We ran r²SCAN on Cu16Zn7MnSn8S32 (I-4) and found that its bulk modulus is 77 GPa. When cubic Co16PSi15 (Fm-3m, #225) is calculated with r²SCAN, the bulk modulus is 228 GPa.